Simulation summary

La5Si5I3 (C2/m, monoclinic) / r2SCAN+rVV10 / mean Bader charge (La) 1.46 e / mean Bader charge (Si) -1.02 e / mean Bader charge (I) -0.73 e
NaBi3O2(PO4)2 (P1, triclinic) / r2SCAN shifted to the HSE06 gap with spin–orbit coupling / onset of direct absorption at 1 per μm 4.11 eV / calculated onset above band gap 0.06 eV / onset of direct absorption at 10 per μm 4.67 eV / direct absorption at 589 nm 0.00 per μm / efficiency of an ideal solar cell 0.5 μm thick by direct absorption 0.0 %
ordered Nb3W0.5Mo0.5 (Amm2, orthorhombic) / DFT (r2SCAN) / absorption of a small sphere in water (400 to 700 nm) 12 μm²/μm³ / absorption of a small sphere in water (700 to 1350 nm) 4.3 μm²/μm³
K3AsS3 (potassium thioarsenite) (P213, cubic) / r2SCAN+rVV10 / bulk modulus 20 GPa
YSc2Ga9 (P4/mmm, tetragonal) / DFT (r2SCAN) / interband ε2 (3 eV) 14 / interband ε2 (5 eV) 8.8
Li8GeO6 (P63cm) / DFT (r2SCAN) / electrons per atom (filled shells, Ge 4s) 0.5 / band centre from the valence band top (filled shells, Ge 4s) -6.92 eV / electrons per atom (filled shells, Ge 4p) 1.0 / band centre from the valence band top (filled shells, Ge 4p) -4.19 eV / electrons per atom (filled shells, O 2p) 5.3 / band centre from the valence band top (filled shells, O 2p) -1.84 eV
MgAg2Ga (Fm-3m, cubic) / DFT (r2SCAN) / states at the Fermi level per eV per atom of its element (Ag 4d) 0.037 / states at the Fermi level per eV per atom of its element (Ga 4s) 0.074 / states at the Fermi level per eV per atom of its element (Ga 4p) 0.44
Ba6Rh2PdAu (R3, rhombohedral) / DFT (r2SCAN) / shear modulus 8.8 GPa / Young's modulus 23.6 GPa / Poisson ratio 0.35 / density 5.69 g/cm³ / hydrostatic bulk modulus 25.4 GPa / universal anisotropy index 0.20